DFT results

According to ωB97M-V//r2SCAN+rVV10, the ligand transfer F* + BCl3 → Cl* + BFCl2, which hands Cl to the added Hf atom (originally bonded to 6 F) on (100) surface of HfF₄ with one extra HfF₄ unit (surface unit cell of 1.52 nm²) (remark: not checked against measurements) has an energy of the deepest well located, relative to the separated reactants of -1.25 eV and a ΔE_reaction, most strongly bound state found to noninteracting products of 0.89 eV.